Calculated properties

formula & space group & case & method & remark & maximum directional hole effective mass (G₀W₀) [mₑ] \\
\hline
trigonal Mg$_{3}$SeS$_{2}$ & No. 164 & start: r²SCAN, carriers: holes & G0W0@r2SCAN & or more & 50 \\